Computed values

At the HSE06 on r2SCAN geometries level, the C vacancy at the Si core of the basal 30° Shockley partial in hexagonal silicon carbide in P6<sub>3</sub>mc (4H polytype, Burgers vector 1/3⟨1-100⟩, line along ⟨11-20⟩, glide plane (0001), core structure: glide set, with its core atoms paired along the line, one defect per 12.3 Å of line) (remark: not checked against measurements) shows a charge transition level ε(+1/0) in the bulk, relative to the VBM of 1.73 eV, a charge transition level ε(0/-1) in the bulk, relative to the VBM of 2.73 eV and a charge transition level ε(-1/-2) in the bulk, relative to the VBM of 2.74 eV. According to ωB97M-V//ωB97X-D3(BJ), gas-phase fragmentation of the SnFCl<sub>3</sub>⁻ anion to SnCl<sub>3</sub>⁻ and atomic fluorine (remark: not checked against measurements) has a dissociation energy D_0 of 3.00 eV. At the r2SCAN+rVV10 level, a surface Mo atom (bonded to 10 Mo, and to F of the adsorbate; level with the adsorbate-free surface's top heavy atom; one of 7 alike) beside reacted SF6 (split into S (on Mo) and 6 × F (on Mo)) on bare Mo(110) (coverage 0.89 per nm²) (remark: other products may be lower) shows a smallest bonded Mo–Mo distance of 2.51 Å, a d<sub>max</sub>(Mo–Mo) of 3.22 Å and a Mo(surface)-F(adsorbate) bond distance of 2.11 Å. According to r2SCAN+rVV10, a C atom (bonded to O and 2 C; one of 2 alike) of intact adsorbed acetylacetone (enol) on clean (110) surface of GaAs (θ = 0.74 nm⁻²) has a d(C–O) of 1.31 Å, a smallest bonded C–C distance of 1.38 Å, a d<sub>max</sub>(C–C) of 1.48 Å and a vertical offset Δz from the highest non-H atom of the pre-adsorption surface of 3.0 Å. At the CCSD(T)//ωB97X-D3(BJ) level, the gas-phase dissociative ionization e⁻ + IrH(CO) → Ir(CO) + H⁺ + 2 e⁻ (remark: not checked against measurements; includes a large, rough spin-orbit shift) shows a thermochemical threshold E<sub>th</sub>(0 K) of 16.41 eV. At the B2GP-PLYP-D3(BJ)//ωB97X-D3(BJ) level, the gas-phase dissociative ionization e⁻ + Rh(CO)2(NO) → Rh(CO)(NO)⁺ + CO + 2 e⁻ (remark: not checked against measurements; the double hybrid and the other functionals disagree; spin-contaminated) shows a thermochemical threshold E<sub>th</sub>(0 K) of 10.46 eV. According to r2SCAN meta-GGA, the vacancy–Mg complex (VO–MgHf) in monoclinic ordered Hf<sub>0.5</sub>Zr<sub>0.5</sub>O<sub>2</sub> in Pc (0 charge state, polar o-phase, Hf and Zr ordered on alternate (001) planes, O site with O–Hf = 2.04–2.13 Å (×2) and O–Zr = 2.17 Å (×1)) (remark: such values missed their lab check) has an initial-state O 1s core-level binding energy shift relative to the pristine crystal for an atom 3.8 Å from the defect center of 0.02 eV and an initial-state O 1s core-level binding energy shift relative to the pristine crystal for an atom 5.0 Å from the defect center of 0.29 eV. At the PBE0-D3(BJ)/SMD//B3LYP-D4 level, the reaction of the OH⁻ anion with Ga(OH)<sub>2</sub>(H<sub>2</sub>O)–AsH<sub>2</sub> (model compound for GaAs) that cleaves the Ga–As linkage in water (6 additional explicit water molecules, 1 M etchant, hydrolysis) (remark: this method missed its lab check; the change with temperature is unreliable; rough, as its top isn't a saddle; the metal has fewer neighbors than in many solids, so may react far more easily than its film; the metal may hold too few waters; ωB97M-V's barriers on metals are below measured ones) shows a log₁₀(k<sub>TST</sub>/s⁻¹) per bond (80 °C, [etchant] = 1 M) of 2.0. At the r2SCAN meta-GGA level, O-site Si (SiO) in tetragonal hafnia in P4<sub>2</sub>/nmc (remark: this charge state isn't settled) shows a Bader charge of the Si atom in charge state +6 of 3.32 e and a Bader charge of the Si atom in charge state -2 of -1.37 e. According to r2SCAN-D4//ωB97X-D3(BJ), the gas-phase ion-pair formation e⁻ + CuCl → Cu⁺ + Cl⁻ + e⁻ (remark: not checked against measurements) has a thermochemical threshold E<sub>th</sub>(0 K) of 8.47 eV. At the r2SCAN meta-GGA level, O on N's site in BN in F-43m (charge +1) shows a B Bader charge (mean of 4 atoms, 1.6 Å from defect centre) of 2.23 e and a N Bader charge (mean of 12 atoms, 2.5 Å from defect centre) of -2.20 e. At the HISS level, a substitutional Rh dopant (RhGe) in diamond-cubic germanium in Fd-3m (net spin moment: 0 μB for charge +1, 1 μB for charge 0) (remark: this method missed its lab check) shows a (+/0) donor level above the valence band of 0.35 eV and a (+/0) donor level below the conduction band of 0.71 eV. According to r2SCAN+rVV10, HfCp(NMe2)3 adsorbed on a free monolayer of MoS2, with one top S in 16 missing (0.72 intact molecules per nm²) (remark: the gap nearly closes, so it's sensitive to the cell and method) has an E<sub>def</sub>,surf of 0.00 eV, a molecular deformation energy on adsorption of 0.06 eV, an interaction energy (E<sub>int</sub>) of the distorted fragments, adsorbate and surface of -0.91 eV and a non-local van der Waals contribution to the adsorption energy of -0.69 eV. At the GGA-PBEsol level, perovskite SrTiO3 with 1 Hf for Ti in 4 formula units ((110) film clamped to the lattice of SrRuO3, space group P1, pseudocubic axes a ≤ b, single domain at 0 K and fixed strain) (remark: the same calculation in r2SCAN+rVV10 missed its lab check; for one orientation of the dopants; seems to include a switch that may be irreversible; the cell is polar, so this may be a frozen ferroelectric's response; omits the quantum motion that keeps real SrTiO3 non-polar) shows a large-signal out-of-plane permittivity over ±1 MV/cm of 224, an induced polarization along the film normal at E = 1 MV/cm (stiffer bias polarity) of 18.41 μC/cm² and a stored energy density at an out-of-plane field of 1 MV/cm in the stiffer direction of 4.65 J/cm³. At the r2SCAN+rVV10 level, the reaction 1/2 H2(g) → H(surface) on initially bare amorphous InGaZnO4, after adsorbing 3.4 H per nm² (1.16 nm² cell) (remark: not checked against measurements; a rebuilt layer, which a real surface needn't reach; one patch of a glass that a learned potential made) shows a mean differential reaction energy over the range from zero to this coverage of -0.84 eV. According to r2SCAN meta-GGA, an In atom (bonded to 5 O; 3.50 Å from the defect) at interstitial H (charge -1; as H on metal; nearest metals In at 1.8 Å, Zn at 1.9 Å, In at 2.5 Å, In at 2.8 Å and Zn at 2.8 Å) in a-In-Zn-O (cation ratio In:Zn = 1:1) (remark: not checked against measurements; a learned potential made the glass; usually not the lowest form at this charge; without the cell's charged background, about 0.2 eV higher per unit of positive charge; with the core hole its sign may differ) has an initial-state contribution to the In 1s binding energy shift from the average over In atoms in the defect-free film of 0.24 eV and a ΔE<sub>B</sub>(In 1s, initial state) with respect to the same site in the defect-free cell of -0.14 eV.